Computed values

At the TASK level, KPt2S3 in R-3m shows a computed difference between the minimum direct gap and the fundamental gap with the TASK functional of 0.00 eV.

At the TASK level, brownmillerite-type Sr2In2O5 shows a computed difference between the minimum direct gap and the fundamental gap with the TASK functional of 0.00 eV.

According to TASK, β-NaFeO2-type zinc germanium nitride has a computed difference between the minimum direct gap and the fundamental gap with the TASK functional of 0.00 eV.

According to TASK, LiZnPSe4 in I-4 has a computed difference between the minimum direct gap and the fundamental gap with the TASK functional of 0.41 eV.

According to TASK, Cd2Zn3InGa4As5S5 in Pm has a computed difference between the minimum direct gap and the fundamental gap with the TASK functional of 0.00 eV.

At the TASK level, PtSeS in R3m shows a computed difference between the minimum direct gap and the fundamental gap with the TASK functional of 0.30 eV.

According to TASK, SnO in P31c has a computed difference between the minimum direct gap and the fundamental gap with the TASK functional of 0.00 eV.

According to TASK, Mg3InAsSe3 in R3m has a computed difference between the minimum direct gap and the fundamental gap with the TASK functional of 0.00 eV.